Calculations on the (001) facet of zirconium monogermanide (ZrGe) (space group Fm-3m) (thickness t = 5.4 Å) with GGA-PBE yield a work function of 4.30 eV.
Calculations on a film, in (100) orientation, of vanadium(IV) oxide (VO2) (~11 Å thick, outermost O replaced by Se) with GGA-PBEsol yield a work function of 5.12 eV.
Calculations on SrPtIn2(001) surface (space group Cmcm) (thickness t = 7.9 Å) with WC yield a work function of 3.50 eV.
With GGA-PBE, we obtain for ordered NiGe0.5Si0.5(010) surface (space group Pmc2_1) (thickness t = 5.6 Å) a work function of 4.49 eV.